DFT results

Calculations on In on Si's site next to interstitial Fe in diamond cubic Si (Fd-3m) (charge 0, spin 3/2, about C2v symmetry, nucleus: Si with 4 Si at 2.35 to 2.39 Å and 1 Fe at 2.81 Å, 2.81 Å from the atom with the most spin) with r2SCAN on HSE06 geometries (remark: the isotropic part lacks core polarization) yield a ²⁹Si a<sub>iso</sub> of -3.43 MHz and an axial component b of the ²⁹Si hyperfine tensor (A∥ = a + 2b) of 0.96 MHz.